Computed values

Compound; Symmetry; Method; Effective mass of electrons [m0]
SnGeSeS3; P1; GGA-PBEsol; 0.29